DFT results

r²SCAN predicts that O trapped at a vacancy in W [Im-3m] (vacancies in equilibrium, under 1 bar each of H2O and H2, if no compound forms) (remark: not checked against measurements) has a common logarithm of the equilibrium O-to-host atom ratio in solid solution at 100 °C of -47.4, a common logarithm of the equilibrium O-to-host atom ratio in solid solution at 400 °C of -26.8 and a common logarithm of the equilibrium O-to-host atom ratio in solid solution at 800 °C of -17.1.
RPBE on rescaled r2SCAN geometries gives the O interstitial in cubic vanadium metal [Im3̄m, #229] (1 bar O₂ atmosphere, in the absence of compound formation) (remark: the same calculation in r2SCAN missed its lab check on heats of solution; run without spin, though r2SCAN would give the crystal moments; beyond the dilute limit, so only a formal value) a common logarithm of the equilibrium O-to-host atom ratio in solid solution at 100 °C of 47.1, a common logarithm of the equilibrium O-to-host atom ratio in solid solution at 400 °C of 24.2 and a common logarithm of the equilibrium O-to-host atom ratio in solid solution at 800 °C of 13.6.
PBEsol on rescaled r2SCAN geometries gives the bound vacancy–oxygen pair in cubic metallic silver [Fm3̄m, #225] (vacancies in thermal equilibrium, H₂O and H₂ partial pressures of 1 bar each, neglecting compound formation) (remark: not checked against measurements) a common logarithm of the equilibrium O-to-host atom ratio in solid solution at 100 °C of -41.0, a common logarithm of the equilibrium O-to-host atom ratio in solid solution at 400 °C of -22.9 and a common logarithm of the equilibrium O-to-host atom ratio in solid solution at 800 °C of -14.3.
RPBE on rescaled r2SCAN geometries predicts that the bound vacancy–oxygen pair in cubic molybdenum [Im3̄m, #229] (vacancies in thermal equilibrium, H₂O and H₂ partial pressures of 1 bar each, neglecting compound formation) (remark: not checked against measurements) has a common logarithm of the equilibrium O-to-host atom ratio in solid solution at 100 °C of -37.4, a common logarithm of the equilibrium O-to-host atom ratio in solid solution at 400 °C of -21.3 and a common logarithm of the equilibrium O-to-host atom ratio in solid solution at 800 °C of -13.6.
PBEsol on rescaled r2SCAN geometries gives interstitial O in Ni2Al3 [P-3m1] (under 1 bar of O2, if no compound forms) (remark: not checked against measurements; beyond the dilute limit, so only a formal value) a common logarithm of the equilibrium O-to-host atom ratio in solid solution at 100 °C of 29.7, a common logarithm of the equilibrium O-to-host atom ratio in solid solution at 400 °C of 14.7 and a common logarithm of the equilibrium O-to-host atom ratio in solid solution at 800 °C of 7.8.
r²SCAN gives O trapped at a vacancy in Cu [Fm-3m] (vacancies in equilibrium, under 1 bar each of H2O and H2, if no compound forms) (remark: not checked against measurements) a common logarithm of the equilibrium O-to-host atom ratio in solid solution at 100 °C of -36.1, a common logarithm of the equilibrium O-to-host atom ratio in solid solution at 400 °C of -20.4 and a common logarithm of the equilibrium O-to-host atom ratio in solid solution at 800 °C of -12.9.
PBEsol on rescaled r2SCAN geometries gives the O interstitial in cubic IrAl [Pm3̄m, #221] (1 bar O₂ atmosphere, in the absence of compound formation) (remark: not checked against measurements; the real crystal is probably full of vacancies, unlike this ideal one) a common logarithm of the equilibrium O-to-host atom ratio in solid solution at 100 °C of -16.0, a common logarithm of the equilibrium O-to-host atom ratio in solid solution at 400 °C of -10.7 and a common logarithm of the equilibrium O-to-host atom ratio in solid solution at 800 °C of -8.2.
r2SCAN+rVV10 on rescaled r2SCAN geometries gives interstitial O in CoAl [Pm-3m] (under 1 bar of O2, if no compound forms) (remark: not checked against measurements; run without spin, though r2SCAN would give the crystal moments) a common logarithm of the equilibrium O-to-host atom ratio in solid solution at 100 °C of -5.0, a common logarithm of the equilibrium O-to-host atom ratio in solid solution at 400 °C of -4.6 and a common logarithm of the equilibrium O-to-host atom ratio in solid solution at 800 °C of -4.3.
r²SCAN predicts that the O interstitial in hexagonal hafnium metal [P6₃/mmc, #194] (H₂O/H₂ atmosphere at 1 bar per gas, in the absence of compound formation) (remark: this method missed its lab check on heats of solution; beyond the dilute limit, so only a formal value) has a common logarithm of the equilibrium O-to-host atom ratio in solid solution at 100 °C of 47.9, a common logarithm of the equilibrium O-to-host atom ratio in solid solution at 400 °C of 25.7 and a common logarithm of the equilibrium O-to-host atom ratio in solid solution at 800 °C of 15.5.
RPBE on rescaled r2SCAN geometries predicts that the O interstitial in cubic elemental tantalum [Im3̄m, #229] (H₂O/H₂ atmosphere at 1 bar per gas, in the absence of compound formation) (remark: the same calculation in r2SCAN missed its lab check on heats of solution; beyond the dilute limit, so only a formal value) has a common logarithm of the equilibrium O-to-host atom ratio in solid solution at 100 °C of 13.0, a common logarithm of the equilibrium O-to-host atom ratio in solid solution at 400 °C of 6.5 and a common logarithm of the equilibrium O-to-host atom ratio in solid solution at 800 °C of 3.7.
PBEsol on rescaled RPBE geometries gives the bound vacancy–oxygen pair in hexagonal cobalt metal [P6₃/mmc, #194] (FM, with equilibrium vacancies, at 1 bar O₂, compound formation neglected) (remark: not checked against measurements) a common logarithm of the equilibrium O-to-host atom ratio in solid solution at 100 °C of -15.3, a common logarithm of the equilibrium O-to-host atom ratio in solid solution at 400 °C of -10.1 and a common logarithm of the equilibrium O-to-host atom ratio in solid solution at 800 °C of -7.7.
PBEsol on rescaled r2SCAN geometries predicts that the O interstitial in orthorhombic titanium monosilicide [Pnma, #62] (1 bar O₂ atmosphere, in the absence of compound formation) (remark: not checked against measurements; beyond the dilute limit, so only a formal value) has a common logarithm of the equilibrium O-to-host atom ratio in solid solution at 100 °C of 13.5, a common logarithm of the equilibrium O-to-host atom ratio in solid solution at 400 °C of 5.4 and a common logarithm of the equilibrium O-to-host atom ratio in solid solution at 800 °C of 1.8.
PBEsol on rescaled r2SCAN geometries gives O trapped at a vacancy in Pd [Fm-3m] (vacancies in equilibrium, under 1 bar of O2, if no compound forms) (remark: not checked against measurements; run without spin, though r2SCAN would give the crystal moments) a common logarithm of the equilibrium O-to-host atom ratio in solid solution at 100 °C of -20.1, a common logarithm of the equilibrium O-to-host atom ratio in solid solution at 400 °C of -12.8 and a common logarithm of the equilibrium O-to-host atom ratio in solid solution at 800 °C of -9.3.
PBEsol on rescaled r2SCAN geometries predicts that the O interstitial in trigonal tantalum heminitride [P3̄1m, #162] (H₂O/H₂ atmosphere at 1 bar per gas, in the absence of compound formation) (remark: not checked against measurements) has a common logarithm of the equilibrium O-to-host atom ratio in solid solution at 100 °C of -11.5, a common logarithm of the equilibrium O-to-host atom ratio in solid solution at 400 °C of -7.6 and a common logarithm of the equilibrium O-to-host atom ratio in solid solution at 800 °C of -5.6.
r²SCAN gives interstitial O in IrSi [Pnma] (under 1 bar each of H2O and H2, if no compound forms) (remark: not checked against measurements) a common logarithm of the equilibrium O-to-host atom ratio in solid solution at 100 °C of -34.7, a common logarithm of the equilibrium O-to-host atom ratio in solid solution at 400 °C of -20.1 and a common logarithm of the equilibrium O-to-host atom ratio in solid solution at 800 °C of -13.3.
r²SCAN predicts that the O interstitial in cubic elemental rhodium [Fm3̄m, #225] (H₂O/H₂ atmosphere at 1 bar per gas, in the absence of compound formation) (remark: this method missed its lab check on heats of solution) has a common logarithm of the equilibrium O-to-host atom ratio in solid solution at 100 °C of -47.5, a common logarithm of the equilibrium O-to-host atom ratio in solid solution at 400 °C of -27.3 and a common logarithm of the equilibrium O-to-host atom ratio in solid solution at 800 °C of -17.8.
RPBE on rescaled r2SCAN geometries predicts that the O interstitial in hexagonal titanium diboride [P6/mmm, #191] (H₂O/H₂ atmosphere at 1 bar per gas, in the absence of compound formation) (remark: not checked against measurements) has a common logarithm of the equilibrium O-to-host atom ratio in solid solution at 100 °C of -70.1, a common logarithm of the equilibrium O-to-host atom ratio in solid solution at 400 °C of -39.9 and a common logarithm of the equilibrium O-to-host atom ratio in solid solution at 800 °C of -25.8.
RPBE on rescaled r2SCAN geometries gives interstitial O in TaN [P-6m2] (under 1 bar of O2, if no compound forms) (remark: not checked against measurements) a common logarithm of the equilibrium O-to-host atom ratio in solid solution at 100 °C of -14.1, a common logarithm of the equilibrium O-to-host atom ratio in solid solution at 400 °C of -10.2 and a common logarithm of the equilibrium O-to-host atom ratio in solid solution at 800 °C of -8.4.
r2SCAN+rVV10 on rescaled r2SCAN geometries predicts that the O interstitial in orthorhombic rhodium monosilicide [Pnma, #62] (H₂O/H₂ atmosphere at 1 bar per gas, in the absence of compound formation) (remark: not checked against measurements) has a common logarithm of the equilibrium O-to-host atom ratio in solid solution at 100 °C of -36.1, a common logarithm of the equilibrium O-to-host atom ratio in solid solution at 400 °C of -21.1 and a common logarithm of the equilibrium O-to-host atom ratio in solid solution at 800 °C of -13.9.
r2SCAN+rVV10 on rescaled r2SCAN geometries predicts that the O interstitial in cubic trimolybdenum silicide [Pm3̄n, #223] (1 bar O₂ atmosphere, in the absence of compound formation) (remark: not checked against measurements) has a common logarithm of the equilibrium O-to-host atom ratio in solid solution at 100 °C of -11.8, a common logarithm of the equilibrium O-to-host atom ratio in solid solution at 400 °C of -8.5 and a common logarithm of the equilibrium O-to-host atom ratio in solid solution at 800 °C of -6.9.
r²SCAN predicts that the O interstitial in tetragonal titanium trialuminide [I4/mmm, #139] (H₂O/H₂ atmosphere at 1 bar per gas, in the absence of compound formation) (remark: not checked against measurements; beyond the dilute limit, so only a formal value) has a common logarithm of the equilibrium O-to-host atom ratio in solid solution at 400 °C of -1.9 and a common logarithm of the equilibrium O-to-host atom ratio in solid solution at 800 °C of -1.6.
RPBE on rescaled r2SCAN geometries predicts that the O interstitial in cubic iridium [Fm3̄m, #225] (1 bar O₂ atmosphere, in the absence of compound formation) (remark: the same calculation in r2SCAN missed its lab check on heats of solution) has a common logarithm of the equilibrium O-to-host atom ratio in solid solution at 100 °C of -40.4, a common logarithm of the equilibrium O-to-host atom ratio in solid solution at 400 °C of -24.5 and a common logarithm of the equilibrium O-to-host atom ratio in solid solution at 800 °C of -17.1.
r²SCAN gives the O interstitial in hexagonal pentatitanium trisilicide [P6₃/mcm, #193] (H₂O/H₂ atmosphere at 1 bar per gas, in the absence of compound formation) (remark: not checked against measurements; beyond the dilute limit, so only a formal value) a common logarithm of the equilibrium O-to-host atom ratio in solid solution at 100 °C of 43.3, a common logarithm of the equilibrium O-to-host atom ratio in solid solution at 400 °C of 22.8 and a common logarithm of the equilibrium O-to-host atom ratio in solid solution at 800 °C of 13.4.
PBEsol on rescaled r2SCAN geometries gives the O interstitial in tetragonal TiAlN₂ [I4₁/amd, #141] (O kicks out one N and occupies its site, H₂O and H₂ partial pressures of 1 bar each, neglecting compound formation) (remark: not checked against measurements) a common logarithm of the equilibrium O-to-host atom ratio in solid solution at 100 °C of -42.7, a common logarithm of the equilibrium O-to-host atom ratio in solid solution at 400 °C of -24.6 and a common logarithm of the equilibrium O-to-host atom ratio in solid solution at 800 °C of -16.1.
PBEsol on rescaled r2SCAN geometries predicts that the O interstitial in cubic hafnium(III) nitride [Fm3̄m, #225] (1 bar O₂ atmosphere, in the absence of compound formation) (remark: not checked against measurements; beyond the dilute limit, so only a formal value) has a common logarithm of the equilibrium O-to-host atom ratio in solid solution at 100 °C of -1.4.
r2SCAN+rVV10 on rescaled r2SCAN geometries gives the O interstitial in cubic ruthenium monoaluminide [Pm3̄m, #221] (1 bar O₂ atmosphere, in the absence of compound formation) (remark: not checked against measurements; beyond the dilute limit, so only a formal value) a common logarithm of the equilibrium O-to-host atom ratio in solid solution at 100 °C of 9.8, a common logarithm of the equilibrium O-to-host atom ratio in solid solution at 400 °C of 3.4 and a common logarithm of the equilibrium O-to-host atom ratio in solid solution at 800 °C of 0.5.
r2SCAN+rVV10 on rescaled r2SCAN geometries gives the O interstitial in hexagonal osmium [P6₃/mmc, #194] (1 bar O₂ atmosphere, in the absence of compound formation) (remark: the same calculation in r2SCAN missed its lab check on heats of solution) a common logarithm of the equilibrium O-to-host atom ratio in solid solution at 100 °C of -39.1, a common logarithm of the equilibrium O-to-host atom ratio in solid solution at 400 °C of -23.8 and a common logarithm of the equilibrium O-to-host atom ratio in solid solution at 800 °C of -16.7.